DFT results

| crystal | case | theory | remark | energy change from the isolated neutral dangling bond and gaseous H2S to the initial state [eV] | final-state energy, EFS, with the bare neutral dangling bond and H2S in the gas phase as the energy zero [eV] |
|---|---|---|---|---|---|
| Ga DB backed by three N atoms near the interface of SiO2 with the polar faces of GaN | 0.7 Å into the GaN from interface 1, the Ga face, (0001), of GaN against SiO2, total charge 0, reaction: Ga• + H2S → Ga-SH + H | HISS | one path at one site in one model; the dangling bond's spin starts on another atom; the released atom ends up bonded, not free; not checked against measurements | 0.21 | 0.86 |